At the transition-state theory on rev-vdW-DF2//r²SCAN+rVV10 level, the reaction O-H* + Hf(NMe2)4 → O-Hf(NMe2)3* + HNMe2 (Hf(NMe2)4 = tetrakis(dimethylamido)hafnium) at a full inhibitor layer of acetic acid (bound by AcOH + OH* → C2H3O2* + H2O; 3.4 per nm²), less one molecule per cell, on a-SiO₂ with a surface OH coverage of 4.1 per nm² (1.45 nm² surface unit cell, gas-phase pressure of 10 Pa) (remark: not checked against measurements; one patch of a glass that a learned potential made; the slab has a lower form; with estimated vibrations) shows an Ea,des of the gaseous product at 250 °C (Arrhenius) of 0.74 eV and a common logarithm of k_des in s⁻¹ for the volatile product at 250 °C of 9.7.

At the r2SCAN level, F on O's site in amorphous In-Zn oxide (In:Zn = 5:1) (mean over sites) (remark: a learned potential made the glass; not checked against measurements; the sites that gave a value needn't be typical) shows a V_O filling energy per ½F₂ (charge +2 vacant, +1 occupied, εF at the CBM, negative if energy is released) of -3.96 eV and a V_O filling energy per ½F₂ (charge 0 vacant, +1 occupied, εF at the CBM, negative if energy is released) of -5.37 eV.

According to optB88-vdW//rev-vdW-DF2, the surface reaction SiH₃SiH* → SiH₃* + SiH* on the Si termination of TiSi(210) indexed with b < c < a (remark: the same calculation in rev-vdW-DF2 missed its lab check) has an ETS − EIS, with the adsorbed reactant as initial state of 0.43 eV.

At the r²SCAN with a full core hole level, an O atom (neighbours In at 2.03 Å (which has 6 O), In at 2.04 Å (5 O), In at 2.19 Å (5 O)) in amorphous InGaZnO₄ with a low mass density of 5.53 g cm⁻³ (defect-free quenched configuration #4, spectral broadening 1 eV, measured ZnO peak used as the energy calibration standard) (remark: such values missed their lab check; a learned potential made the glass) shows an O K-edge XANES onset energy at σ = 0.25 Mb of 530.99 eV, a centre of gravity of the oxygen K-edge X-ray absorption spectrum over 528–548 eV of 538.32 eV, a position of the 1st of 4 absorption peaks at the O K edge of 532.3 eV, an E_peak (O K-edge XAS, 2nd of 4 peaks) of 536.8 eV, a photon energy at the 3rd of 4 O K-edge absorption maxima of 539.6 eV and an O K-edge XANES peak energy (peak 4 of 4) of 545.4 eV.

According to PBEsol + Landauer transport, a rock-salt TiN(001) barrier layer of 2 atomic planes between fcc Ir(111) leads (bottom-up layer order, 16:11:16 surface meshes in the common cell, largest strain 2.4%, in-plane misorientation of close-packed rows 4° between layers 1 and 2 and 4° between layers 2 and 3, twinned electrodes) (remark: the same calculation in r2SCAN missed its lab check on sharp joins of pure metals; an idealized interface) has a resistance-area product of 2.12 fΩ m², a mean electron reflection probability of 80.4 % and an area-normalized Landauer conductance of 0.3787 ×10¹⁵ S/m².

At the CCSD(T)//ωB97X-D3(BJ) level, the gas-phase dissociation Te(SiH3)2 → Te(SiH3) + SiH3 (remark: not checked against measurements) shows a bond dissociation energy D_0 of 2.65 eV.

According to RPBE//rev-vdW-DF2, the reaction RhCl(CO)2* → Rh(CO)2* + Cl* on Rh(111) precovered with 6.0 NH per nm² (1.01 nm² cell) (remark: the barrier may be too high, as the path starts above the reactants' lowest state; the saddle has no imaginary mode on a rigid slab) has an ETS − E(gas-phase reactant) of -0.95 eV and a change in apparent activation energy relative to the clean surface, both measured from the gas phase of 0.78 eV.

At the PBEsol ΔSCF on HSE06 geometries level, an N atom (bonded to 1 H at 1.02 Å and 3 Si at 1.79 to 1.91 Å; 3.4 Å from the defect's centre; 3.2 Å into the amorphous Si3N4 from the interface at the metal face (0001) of Al0.25Ga0.75N) at an N vacancy (charge 0; spin moment 1 μB; 3.4 Å into the amorphous Si3N4 from the interface at the metal face (0001) of Al0.25Ga0.75N) in a stack of Al₀.₂₅Ga₀.₇₅N with Si₃N₄ films on its polar faces (remark: atoms' shifts narrowly missed their lab check; one small model of the interface; the mean of any spin-split line) shows a change in the same atom's N 1s binding energy on introducing the defect of 2.05 eV.

At the PBEsol ΔSCF on r²SCAN+rVV10 geometries level, a surface Mo atom (bonded to 10 Mo, and to C of the adsorbate; level with the adsorbate-free surface's top heavy atom) beside intact adsorbed 1,2,4-triazole on clean Mo(110) (surface coverage 0.89 nm⁻²) (remark: its lab check passed, but had no case like this) shows a Mo 3d5/2 core-level binding energy relative to EF (calibrated against one experimental peak) of 227.69 eV and a Mo 3d5/2 BE shift from the substrate signal of -0.21 eV.

At the optB88-vdW//rev-vdW-DF2 level, Al(CH₃)₃Cl* + RuCl₃* → Al(CH₃)₂Cl* + Ru(CH₃)Cl₃* on Ru(0001) (remark: the same calculation in rev-vdW-DF2 missed its lab check; a bond is so stretched that an adsorbate may be little more than its pieces; the barrier may be far too high, as the path may not begin at the reactant's lowest pose; the path may not begin at the reactant's pose; only an estimate, as no saddle converged) shows a reaction barrier referenced to the separately adsorbed reactants of 1.27 eV.

According to r²SCAN+rVV10, the band of the O-H stretch of hydrogen-bonded OH2 bonded to Hf (3 modes per cell) on hydroxylated monoclinic HfO2(-111), with 2.3 terminal OH, 2.3 bridging OH and 2.3 H2O per nm² (1.3 nm² cell) (remark: such values missed their lab check in r2SCAN+rVV10) has an ω_harm (lowest mode of the band) of 2874 cm⁻¹ and a highest harmonic frequency in the band of 2887 cm⁻¹.

According to rev-vdW-DF2, C–F bond cleavage in chemisorbed CF, leaving C and F adatoms on Co(0001) (remark: this method missed its lab check) has an ETS − EIS, with the adsorbed reactant as initial state of 1.23 eV.